Calculated properties

compound	space group	method	absorption of a small sphere in water (400 to 700 nm) [μm²/μm³]	absorption of a small sphere in water (700 to 1350 nm) [μm²/μm³]
Cu-Ti-Ga compound Cu2TiGa	#225	r²SCAN	13	6.8
Ba4Rh3C5	C2/m	r²SCAN	18	9.4
Sc-Mg-Pd-Cu compound Sc4MgPdCu2	#166	r²SCAN	24	8.4
cobalt rhodium telluride (Co2RhTe6)	#12	r²SCAN	11	3.3
Co-Fe-Ga compound Co2FeGa	#123	r²SCAN	10	4.2
yttrium copper gallium silicide (YCu2GaSi)	#107	r²SCAN	19	7.3
europium aluminum germanide (EuAl2Ge2)	#164	r²SCAN	6.9	3.6
AcPtAl4Si2	P4/mmm	r²SCAN	11	4.7
strontium digermanide	#186	r²SCAN	6.9	1.6
Sc4AuC2Bi	#187	r²SCAN	14	8.3
lanthanum nickel silicide (La3Ni2Si3)	#63	r²SCAN	16	6.4
ZrTiIn2	P4/mmm	r²SCAN	14	5.8